[r²SCAN] CrRh6Zn5 (Cmmm, no. 65): elastic constant (C44) = 117 GPa, elastic constant (C55) = 115 GPa, elastic constant (C66) = 52.2 GPa
[r2SCAN+rVV10] KCdRuCl6 (P312, no. 149): hole mass (in the ab plane) = 7.2 m_e, hole mass (along c) = 44 m_e